Computed values

## chalcopyrite lithium indium ditelluride (110) (I-42d), t<sub>film</sub> = 4.6 Å
PET-OMAD-S (machine-learned potential) results
specific surface energy: 0.21 J/m²

## monoclinic ordered In<sub>0.8</sub>Ga<sub>0.2</sub>As (Cm), Cd<sub>In</sub> (site 4 of 4), 1 out of 12
r2SCAN results
a: 7.374 Å
cell length b: 4.262 Å
c: 17.54 Å
mean distance between the dopant and its 4 nearest neighbours: 2.624 Å
ΔV/V (per-atom volumes): -0.285 %

## orthorhombic AuAl (001) (Pnma), t<sub>film</sub> = 9.4 Å
MACE-MPA-0 (machine-learned potential) results
specific surface energy: 1.00 J/m²

## Cs2ZrI6 (Fm-3m), (111) surface, 20.0 Å film
MACE-MPA-0 (machine-learned potential) results
specific surface energy: 0.02 J/m²

## cadmium(II) sulfide (CdS), (11-20) slab, thickness ≈ 8 Å, Te substituted for the outermost S
LDA results
IP: 5.87 eV

## monoclinic ordered ZrSe<sub>1.5</sub>S<sub>0.5</sub> (Cm)
PET-OMAD-S+D3(BJ) (machine-learned potential) results
average volume per atom: 22.1 Å³ per atom

## rhombohedral TiTaSi<sub>2</sub> (11-20) (R-3m), t<sub>film</sub> = 5.4 Å
PBE results
electronic density of states near the Fermi level (within about 0.2 eV): 0.936 states/eV per atom

## TiHfZrNbO8 (Pmmm)
PBEsol results
average volume per atom: 11.9 Å³ per atom